Formula & Space group & Case & Functional & Calculated band gap [eV] \\
\hline
monoclinic ordered Ba$_{0.5}$Sr$_{0.5}$O$_2$ & C2/m & start: r²SCAN & GW (G0W0@r2SCAN) & 5.23 \\